First-principles data

nickel(II) niobate (NiNb2O6) (P42/mnm), (100) slab, terminated by 3 O, with NiNb2 beneath by r2SCAN+U → change in distance of the outermost O atoms from the slab midplane on relaxation 0.07 Å
Mn8La21C12Sb7 (Fm-3m), (110) slab, terminated by 2 Sb, with 2 La and 4 La beneath by DFT-r2SCAN → change in distance of the outermost Sb atoms from the slab midplane on relaxation -0.35 Å
Zn2Ni4Y2La (C2/m), (001) slab, Y-terminated, with Ni beneath by DFT-r2SCAN → change in distance of the outermost Y atoms from the slab midplane on relaxation -0.01 Å
Y2Si2O7 (Pnma), (100) surface, ending in 2 O over Si by DFT-r2SCAN → change in distance of the outermost O atoms from the slab midplane on relaxation -0.12 Å